Computed values

DD-PBE0 + transition-state theory with r2SCAN prefactors run on H_i defect in amorphous Ga-Zn oxide, cation ratio Ga:Zn = 5:1, site-averaged (remark: a learned potential made the glass; not checked against measurements) finished: log10(k/s⁻¹) for the lowest-barrier M–H → hydroxyl conversion at 100 °C, q = -1 = -3.9, log10(k/s⁻¹) for the lowest-barrier M–H → hydroxyl conversion at 250 °C, q = -1 = 1.0, log10(k/s⁻¹) for the lowest-barrier M–H → hydroxyl conversion at 400 °C, q = -1 = 3.8
scalar-relativistic r2SCAN run on isolated Ag⁰–Pt⁰ atom pair, sign convention: + for a positive Pt end, state: lowest found finished: permanent dipole moment (PDM) at R = 1.5 Å = 0.11 D, permanent dipole moment (PDM) at R = 1.6 Å = -0.40 D, permanent dipole moment (PDM) at R = 1.8 Å = -1.19 D, permanent dipole moment (PDM) at R = 2 Å = -1.56 D, permanent dipole moment (PDM) at R = 2.2 Å = -1.77 D, permanent dipole moment (PDM) at R = 2.4 Å = -2.15 D
vdW-DF2 run on XeF2 adsorbed on bare RuAl(110), coverage 1.00 per nm², reacted: split into Xe (on Ru), F (on Al) and F (on Al and Ru), 2 Xe-F bonds opened (remark: the same calculation in r2SCAN+rVV10 missed its lab check) finished: reactive adsorption energy from the gas (negative if exothermic) = -6.15 eV
r2SCAN+rVV10 run on α-cristobalite SiO2(101) surface with 4.9 single silanol groups per nm², O atom (in C7H12HfNO; bonded to H and Hf; accepting an H bond from O, donating an H bond to O) of the adsorbed product of the step O-Hf(C5H5)(NMe2)2* + H2O → O-Hf(C5H5)(NMe2)(OH)* + HNMe2 (earlier: HfCp(NMe2)3 binds at O-H and loses NMe2 as HNMe2), surface concentration Γ = 0.61 nm⁻² (remark: the product may have lower forms) finished: d_O-H = 0.97 Å, d_O-Hf = 1.95 Å, length of the hydrogen bond accepted from oxygen, measured between H and the acceptor = 1.70 Å, hydrogen-bond distance from the donated H to the O acceptor = 2.03 Å, height above the topmost non-hydrogen atom of the adsorbate-free surface = 1.2 Å